Calculated properties

NiLa3O (space group Pm-3m, No. 221) | HSE | compression modulus 70 GPa
Nb2CoAl8 (space group P4/mmm, No. 123) | MACE-MPA-0 (machine-learned potential) | G_Hill 67.24 GPa | aggregate Young's modulus Y (VRH) 173.3 GPa | stiffness matrix element C11 202.3 GPa | stiffness matrix element C12 90.37 GPa | stiffness matrix element C13 105.8 GPa | stiffness matrix element C33 228.1 GPa
HfTiMnRh (space group P4mm, No. 99) | r2SCAN+rVV10 (remark: doubtful: it includes the strain energy of another functional's geometry) | E_form -0.6 eV/atom
ZrRhAu2 (space group P4/mmm, No. 123) | GGA-PBEsol | E_form -0.5 eV/atom